r²SCAN predicts that trigonal NiMnO<sub>2</sub> (P3m1) has a largest site-resolved magnetic moment of 3.67 μB, a magnetisation μ<sub>0M</sub> of 0.00 T and a magnetic energy difference ΔE = E<sub>other</sub> − E<sub>FM</sub> (lowest-energy other order) of -161 meV per magnetic atom. PBEsol gives hexagonal Nb<sub>2</sub>Mn<sub>3</sub>Sn (P6<sub>3</sub>/mmc) a largest site-resolved magnetic moment of 1.33 μB, a magnetisation μ<sub>0M</sub> of 0.00 T, an abs(P(E<sub>F</sub>)) of 0.00 % and a magnetic energy difference ΔE = E<sub>other</sub> − E<sub>FM</sub> (lowest-energy other order) of -4 meV per magnetic atom. r2SCAN+rVV10 gives Bi2PtO6 (P312) an average volume per atom of 14 Å³ per atom. r2SCAN+rVV10 gives orthorhombic Sn<sub>2</sub>WO<sub>4</sub> (Pbam) an average volume per atom of 15 Å³ per atom.